At the HSE06-D3(BJ)//r2SCAN+rVV10 with a ωB97M-V cluster correction level, the etch step (*Si)GeBr3 + Br(g) → *Si• + GeBr4(g) (Br• breaking the last Ge-Si back bond, from the Ge side) on Si(111), with one H on each top Si atom (1.15 nm² cell) (remark: r2SCAN+rVV10 missed its lab check on barriers; a barrierless path may exist; its electronic state is in doubt; semilocal DFT tends to lower or remove radicals' barriers) shows a barrier height measured from the adsorbed state of 0.74 eV, a reverse activation energy from the adsorbed products of 1.15 eV and a largest cumulative energy rise from any state to a later one on the reaction and desorption pathway of 0.74 eV.
At the RPBE//r2SCAN+rVV10 level, the etch step (*O)2SiF2 + HF(g) + HF(g) → (*O)SiF3 + *OH + HF(g) (HF breaking the Si-O back bond, with a second HF as the proton's relay; once the site has reacted with 1 HF) on amorphous SiO2 slab carrying 4.1 F atoms per nm² of surface (at the silicon atom that originally has 1.56 and 1.57 Å Si-F bonds and 1.60 and 1.60 Å Si-O bonds, losing the 1.60 Å bond, 1.45 nm² per cell) (remark: r2SCAN+rVV10 missed its lab check on barriers; a higher saddle may lie on the way; one patch of a glass that a learned potential made; one site of one small amorphous model; the surface is metastable, as it has a lower form) shows a barrier height ΔE‡ above the adsorbed pre-reaction complex of 0.97 eV, a transition-state energy relative to the separated reactants of 0.97 eV and a reverse activation energy relative to the adsorbed products of 1.46 eV.
According to RPBE//r2SCAN+rVV10, the reaction Si2H6(g) → SiH3* + SiH3* (dissociative adsorption) at two atoms of one trimer (bare As and bare As) on (111)B-oriented InAs with a clean 2×2 surface (A = 1.92 nm² per surface cell) (remark: r2SCAN+rVV10 missed its lab check on barriers) has a ΔE‡ (from the adsorbed state) of 1.52 eV, a transition-state energy relative to the separated reactants of 1.89 eV, a reverse reaction barrier of 1.54 eV and an energetic span δE, max(Ej − Ei) with state j after state i of 1.89 eV.
At the r2SCAN+rVV10 level, the reaction Si3H8(g) → SiH(SiH3)2* + H* (dissociative adsorption) at the two atoms of one dimer (bare Ge and bare Ge) on otherwise Cl-terminated Ge(001)-(2×1) (A = 2.56 nm² per surface cell) (remark: this method missed its lab check on barriers) shows a ΔE‡ (from the adsorbed state) of 0.58 eV, a transition-state energy relative to the separated reactants of -0.32 eV, a reverse reaction barrier of 1.56 eV and an energetic span δE, max(Ej − Ei) with state j after state i of 0.58 eV.
At the rev-vdW-DF2//r2SCAN+rVV10 level, the etch step *RuCl2 + *Cl → RuCl3(g) (the Ru is an adatom, and takes Cl from the terrace) on Ru(10-10) with 1.1 Cl per nm² on its terrace (0.92 nm² cell) (remark: not checked against measurements; its electronic state is in doubt; r2SCAN+rVV10's magnetism here may be an artefact) shows an activation energy barrier of 0.47 eV and a reverse activation energy from the adsorbed products of 0.04 eV.
At the HSE06-D3(BJ)//r2SCAN+rVV10 with a CCSD(T) cluster correction level, the etch step (*GeH)(*Si)2Si(OH) + HF(g) → (*GeH)(*Si)2SiF + H2O(g) (HF replacing OH) on Si0.5Ge0.5(100), with OH on each dimer's Si and H on its Ge, on alternate sides of the row (at the Si that starts bonded to O at 1.66, Si at 2.35, Si at 2.36 and Ge at 2.47 Å, whose 1.66 Å bond breaks, 1.22 nm² cell) (remark: r2SCAN+rVV10 missed its lab check on barriers; one random arrangement of the alloy) shows a barrier height ΔE‡ above the adsorbed pre-reaction complex of 1.31 eV, a transition-state energy relative to the separated reactants of 0.71 eV and a reverse activation energy relative to the adsorbed products of 1.50 eV.
According to HSE06-D3(BJ)//r2SCAN+rVV10, the ligand transfer F* + CCl4 → Cl* + CFCl3, which hands Cl to a top Hf atom (originally bonded to 5 F and 3 O) on fluorinated (-111) surface of monoclinic HfO2 with 18.3 F atoms per nm² (surface area of 1.31 nm² per cell) (remark: r2SCAN+rVV10 missed its lab check on barriers; a lower path may exist; the starting site has a lower form; the surface is metastable, as it has a lower form) has a barrier height measured from the adsorbed state of 1.16 eV, a transition-state energy relative to the separated reactants of 0.65 eV and a reverse activation energy from the adsorbed products of 0.28 eV.
According to RPBE//r2SCAN+rVV10, the etch step (*N)GeF3 + HF(g) → *NH + GeF4(g) (HF breaking the last Ge-N back bond; once the site has reacted with 2 HF; Ge in place of the reacting Si atom; the site also has a dative bond to *NH; the site also has a dative bond to *NH2) on (0001) face of beta-Si3N4 carrying 6.0 NH2 and 6.0 NH groups per square nanometer (simulation cell of 1.50 nm²) (remark: r2SCAN+rVV10 missed its lab check on barriers; a higher saddle may lie on the way; other bonds change too; the reference surface relaxed to a lower form) has a barrier height ΔE‡ above the adsorbed pre-reaction complex of 1.47 eV and a transition-state energy relative to the separated reactants of 1.14 eV.
According to HSE06-D3(BJ)//r2SCAN+rVV10, the ligand transfer F* + SiCl2(CH3)2 → Cl* + SiFCl(CH3)2, which hands Cl to a top Sc atom (originally bonded to 6 F) on ScF3(100) surface at a six-coordinate site (surface area of 1.62 nm² per cell) (remark: r2SCAN+rVV10 missed its lab check on barriers; a lower path may exist; other bonds change too; the barrier may be largely the molecule's release from another site; the saddle covers only part of the step) has a barrier height measured from the adsorbed state of 0.45 eV, a transition-state energy relative to the separated reactants of -0.53 eV and a reverse activation energy from the adsorbed products of 0.74 eV.
At the ωB97M-V//r2SCAN+rVV10 level, the reaction O-H* + O-SiH(NMe2)2* → (O)2SiH(NMe2)* + HNMe2 (later ligand exchange; following O-H* + SiH(NMe2)3 → O-SiH(NMe2)2* + HNMe2; the grafted Si is bonded to one O of the surface) on hydroxylated α-Al2O3(0001) with 15.3 bridging OH/nm² (A = 1.37 nm² per surface cell) (remark: r2SCAN+rVV10 missed its lab check on barriers; a higher saddle may lie on the way; a lower path may exist) shows a barrier height of 1.01 eV.
At the HSE06-D3(BJ)//r2SCAN+rVV10 level, the reaction NH2(g) + H* → NH3(g) (abstraction by a radical) at a surface N atom on hydrogen-covered AlN(000-1) (0.75 ML H (per top-layer atom), cell area 1.00 nm²) (remark: r2SCAN+rVV10 missed its lab check on barriers; the barrier may be largely the molecule's release from another site) shows an intrinsic activation energy (adsorbed state to transition state) of 0.50 eV, a transition-state energy relative to the separated reactants of 0.02 eV and a reverse activation energy relative to the adsorbed products of 0.48 eV.
At the HSE06-D3(BJ)//r2SCAN+rVV10 level, the reaction SiH3CH3(g) → SiH2CH3* + H* (dissociative adsorption) at the two atoms of one dimer (bare Ge and bare Ge) on clean Ge0.875Sn0.125(001)-(2×1) surface, pseudomorphically strained to Ge (−1.9% strain) (A = 2.56 nm² per surface cell) (remark: r2SCAN+rVV10 missed its lab check on barriers; a lower path may exist; one random arrangement of the alloy) shows a ΔE‡ (from the adsorbed state) of 0.81 eV, a transition-state energy relative to the separated reactants of 0.19 eV, a reverse reaction barrier of 1.70 eV and an energetic span δE, max(Ej − Ei) with state j after state i of 0.81 eV.